With ωB97M-V/C-PCM//B3LYP-D4, we obtain for the aqueous-phase reaction between CH3C(O)OOH and SiH(SiH3)2(OSiH3) forming CH3COOH and Si(OH)(SiH3)2(OSiH3) (pure water as a continuum only, non-dissociated solutes at 1 mol/L) (remark: checked against only a few measurements) a Gibbs free energy change for the reaction at 25 °C of -430.1 kJ mol⁻¹.